First-principles data

- α-cristobalite SiO2(101) with 4.9 single silanols per nm², band of the rock of CH3 bonded to Si (the highest in wavenumber of 3 such; 3 modes per cell) at the reacting site before the step O-SiMe3* + AlCl3 → O-AlCl2* + SiMe3Cl (earlier: SiMe3(NMe2) binds at O-H and loses NMe2 as HNMe2), 1.6 nm² cell: DFT-PBEsol (remark: such values missed their lab check in r2SCAN+rVV10) harmonic freq. (intensity-weighted avg.) 830 1/cm